{"compound": "a single Au adatom on Cu(100) under 3% of biaxial tension", "method": "PBEsol", "remark": "not checked against measurements", "lowest hopping diffusion barrier [eV]": 0.676, "exchange-mechanism migration barrier of the adatom at the surface [eV]": 0.673}
{"compound": "O monomer on bare GaAs(110)", "method": "r2SCAN+rVV10", "remark": "this method missed its lab check on barriers; the saddle lies beneath the surface", "lowest hopping diffusion barrier [eV]": 1.876, "activation energy for adatom hopping in the second easiest direction [eV]": 2.018}
{"compound": "a single In adatom on Ir(111)", "method": "RPBE", "remark": "the same calculation in r2SCAN+rVV10 missed its lab check on barriers", "lowest hopping diffusion barrier [eV]": 0.030}
{"compound": "Ag adatom on single-layer 1T-PtS₂", "method": "r2SCAN+rVV10", "remark": "this method missed its lab check on barriers; may depend on the cell and k-mesh", "lowest hopping diffusion barrier [eV]": 0.216}
{"compound": "Ni adatom on single-layer 1T-PtSe₂", "method": "r2SCAN+rVV10", "remark": "this method missed its lab check on barriers", "lowest hopping diffusion barrier [eV]": 0.423}
{"compound": "Ir_1 on monolayer MoTe₂", "method": "PBEsol", "remark": "the same calculation in r2SCAN+rVV10 missed its lab check on barriers", "lowest hopping diffusion barrier [eV]": 1.163}
{"compound": "single rhodium adatom on the fluorine-terminated (111) surface of silicon (one fluorine atom per top-layer atom)", "method": "HSE06//r2SCAN+rVV10", "remark": "the same calculation in r2SCAN+rVV10 missed its lab check on barriers; the adatom is metastable, as it's lower once it enters or rearranges the surface; it may sink or react before it hops; it lies within the top layers, so is no ordinary adatom; the saddle lies beneath the surface; may depend on the cell and k-mesh; an idealized termination", "lowest hopping diffusion barrier [eV]": 0.304}
{"compound": "lead adatom on gold (111)", "method": "PBEsol", "remark": "the same calculation in r2SCAN+rVV10 missed its lab check on barriers", "lowest hopping diffusion barrier [eV]": 0.105}
{"compound": "sulfur adatom on hafnium (0001)", "method": "PBEsol", "remark": "the same calculation in r2SCAN+rVV10 missed its lab check on barriers", "lowest hopping diffusion barrier [eV]": 0.213}
{"compound": "single Nb adatom on bare W-terminated WC(0001)", "method": "r2SCAN+rVV10", "remark": "this method missed its lab check on barriers", "lowest hopping diffusion barrier [eV]": 0.400}
{"compound": "a single Cu adatom on Al(111) with Bi in a quarter of its top layer", "method": "RPBE", "remark": "not checked against measurements; the search for paths was incomplete; a lower route may have been missed; a lower site may have been missed; the adatom is metastable, as it's lower once it enters or rearranges the surface; the adatom is partly embedded, or the surface buckles under it; the added element's arrangement is assumed", "lowest hopping diffusion barrier [eV]": 0.327, "exchange-mechanism migration barrier of the adatom at the surface [eV]": 0.034}
{"compound": "sulfur adatom on tantalum (100)", "method": "r2SCAN+rVV10", "remark": "this method missed its lab check on barriers", "lowest hopping diffusion barrier [eV]": 1.472}
{"compound": "sodium adatom on platinum (100)", "method": "PBEsol", "remark": "the same calculation in r2SCAN+rVV10 missed its lab check on barriers", "lowest hopping diffusion barrier [eV]": 0.168}
{"compound": "lone Pd adatom on otherwise adsorbate-free α-Al₂O₃(0001)", "method": "HSE06//r2SCAN+rVV10", "remark": "the same calculation in r2SCAN+rVV10 missed its lab check on barriers", "lowest hopping diffusion barrier [eV]": 0.347}